Calculated properties

LDA run on 3C-carborundum, uniaxial strain ∥ [001]: -2.4% finished: wavenumber of the lowest-lying optical phonon at the Brillouin zone centre (negative if imaginary) = 803.1 cm^-1
r2SCAN+D3(BJ) run on GaBNAs in P-6m2, hexagonal, with the lattice vectors of GaBNP finished: calculated bandgap = 0.71 eV
GGA-PBEsol run on Cs4Au6S5 in P31m, trigonal, uniaxial strain ∥ [0001]: +0.5% finished: E_strain = 0.020 meV per atom, σ_uniaxial (tensile > 0) = 0.033 GPa
GGA-PBEsol run on CdZn5S6 in R3m, rhombohedral, uniaxial strain ∥ [0001]: +1% finished: average Poisson strain = -0.266 %